Calculated properties

Compound  System  Method  Remark  Shortest bond length W-C [Å]  Longest bond length W-C [Å]  Bond length W-Ga (to the surface) [Å]  Height above the adsorbate-free surface's top heavy atom [Å]
bare, unpassivated (10-10) GaN  W atom (bonded to 6 C, and to Ga of the surface) of intact adsorbed W(CO)6, adsorbed at an areal density of 1.01/nm²  r2SCAN+rVV10  at best metastable, as a reacted form is lower  2.00  2.26  2.98  2.8